First-principles data

InSbSe$_3$ (#36), conduction-band electrons by HSE06+SOC → thermopower at 900 K for a doping level of 1e+18 cm⁻³ -217 uV/K, thermopower at 900 K for a doping level of 1e+19 cm⁻³ -324 uV/K, thermopower at 900 K for a doping level of 1e+20 cm⁻³ -170 uV/K, thermopower at 900 K for a doping level of 1e+21 cm⁻³ -97 uV/K
SrCaO2 (P4/mmm), holes by HSE06+SOC → thermopower at 900 K for a doping level of 1e+18 cm⁻³ 881 uV/K, thermopower at 900 K for a doping level of 1e+19 cm⁻³ 683 uV/K, thermopower at 900 K for a doping level of 1e+20 cm⁻³ 485 uV/K, thermopower at 900 K for a doping level of 1e+21 cm⁻³ 292 uV/K
AlPtTa (#216), holes in the valence band by r2SCAN+SOC (remark: The undoped crystal's own electrons and holes change the coefficient by 10 μV/K or more up to 10¹⁸ per cm³ at 600 K and up to 10¹⁹ at 900 K, and the second set's often at heavier doping and lower temperature too. Those values hang on the gap, and on giving electrons and holes the same relaxation time. HSE06 gives these bands a gap of 1.12 eV) → thermopower at 900 K for a doping level of 1e+18 cm⁻³ 65 uV/K, thermopower at 900 K for a doping level of 1e+19 cm⁻³ 457 uV/K, thermopower at 900 K for a doping level of 1e+20 cm⁻³ 312 uV/K, thermopower at 900 K for a doping level of 1e+21 cm⁻³ 136 uV/K
CuBO2 (I-42d), electrons by r2SCAN+SOC (remark: The undoped crystal's own electrons and holes change the coefficient by 10 μV/K or more up to 10¹⁸ per cm³ at 900 K, and the second set's often at heavier doping and lower temperature too. Those values hang on the gap, and on giving electrons and holes the same relaxation time. r2SCAN usually makes a gap too narrow. HSE06 gives these bands a gap of 2.85 eV) → thermopower at 900 K for a doping level of 1e+18 cm⁻³ -525 uV/K, thermopower at 900 K for a doping level of 1e+19 cm⁻³ -359 uV/K, thermopower at 900 K for a doping level of 1e+20 cm⁻³ -174 uV/K